Calculated properties

the W-Au-Zn-Pd compound WAu$_5$ZnPd [No. 42] was studied in MACE-MPA-0 (machine-learned potential) (remark: doubtful: the cell and its end members may not have kept one structure), where its formation energy referenced to the Fmmm phases of WAu$_5$Pd$_2$ and WAu$_5$Zn$_2$ equals -21.02 meV per atom.
the W-Au-Zn-Pd compound W$_2$Au$_{10}$Zn$_3$Pd [No. 38] was studied in TM (remark: doubtful: it includes the strain energy of another functional's geometry), where its formation energy referenced to the Fmmm phases of WAu$_5$Pd$_2$ and WAu$_5$Zn$_2$ equals -21.64 meV per atom.